Computed values

SiO2 on Si(001), Si atom (bonded to 3 Si at 2.31 to 2.34 Å and 1 In at 2.52 Å; bonded to the added In; 5.2 Å into the Si from the interface) at In on Si's site with added H (charge 0; 3.2 Å into the Si from the interface) in a stack; HSE06 ΔSCF (remark: atoms' shifts narrowly missed their lab check; one small model of the interface; the frozen core made Si's shifts 12% too large in test molecules); core-level Si 2p binding-energy shift (relative to the same atom without the defect): -0.41 eV
4H-SiC with SiO₂ films on its polar faces, Si atom (bonded to 3 O at 1.64 to 1.66 Å and 1 Si at 2.59 Å; 1.9 Å from the defect's centre; 2.1 Å into the amorphous SiO2 from the interface at the Si face (0001) of 4H-SiC) at an O vacancy with added F (charge -1; 0.8 Å into the amorphous SiO2 from the interface at the Si face (0001) of 4H-SiC) in a stack; r2SCAN ΔSCF on HSE06 geometries (remark: atoms' shifts narrowly missed their lab check; one small model of the interface; the passivant doesn't stay bonded at the defect; the frozen core made Si's shifts 12% too large in test molecules); core-level Si 2p binding-energy shift (relative to the same atom without the defect): -1.36 eV
hafnon (HfSiO₄), (Si_Hf–F_O) defect complex, charge -1, atom: Si with 3 O at 1.83 to 1.96 Å, part of the defect; HSE06 ΔSCF on r2SCAN geometries (remark: such values missed their lab check; the frozen core may make Si's shifts 10 to 20% too large); core-level Si 2p binding-energy shift (relative to the perfect crystal): -1.41 eV